Calculated properties

Compound  Case  Theory  Remark  As 3d5/2 core-level binding energy (CLBE, from the surface's pre-adsorption vacuum level, aligned to one measured peak) [eV]
bare β-Si3N4 (0001) surface  As atom (bonded to 3 H, and to Si of the surface) of intact adsorbed AsH3, 0.67 nm⁻² coverage  r²SCAN ΔSCF on r²SCAN+rVV10 geometries  its lab check passed, but had no case like this; the surface is metastable, as it has a lower form; its calibration, in a metal, may not carry over; at best metastable, as a reacted form is lower  49.26
amorphous HfO2 with 6.7 F per nm²  As atom (bonded to 3 H, and to Hf of the surface) of intact adsorbed AsH3, coverage 0.84 per nm²  r²SCAN ΔSCF on r²SCAN+rVV10 geometries  its lab check passed, but had no case like this; one small patch, and a learned potential made the glass; the surface is metastable, as it has a lower form; its calibration, in a metal, may not carry over; a bond of the surface opens  49.05
clean InAs(110) slab  surface As atom (bonded to H and 3 In; 0.4 Å below the adsorbate-free surface's top heavy atom) beside the adsorbed product of the step MeOH → OMe* + H* (MeOH dissociates at a bond to H), 0.64 nm⁻² coverage  HSE06 ΔSCF on r²SCAN+rVV10 geometries  its lab check passed, but had no case like this; its calibration, in a metal, may not carry over; the product may have lower forms  46.01